With hybrid DFT (HSE06), we obtain for rhombohedral As2Au4Cd (space group R-3m) a density of states N(E) averaged over approximately EF ± 0.2 eV of 0.172 states/eV per atom.
With hybrid DFT (HSE06), we obtain for Hf2VIn (space group P4/mmm) a density of states N(E) averaged over approximately EF ± 0.2 eV of 0.568 states/eV per atom and an average vF of 5.249 10⁵ m/s.
Calculations on ScZrN2 (space group P4/mmm) with WC yield a density of states N(E) averaged over approximately EF ± 0.2 eV of 0.225 states/eV per atom and an average vF of 8.637 10⁵ m/s.
Calculations on PdNiSn2 (space group P4mm) (+4.5% biaxial strain in the (001) plane) with hybrid DFT (HSE06) yield a density of states N(E) averaged over approximately EF ± 0.2 eV of 0.297 states/eV per atom and an average vF of 7.796 10⁵ m/s.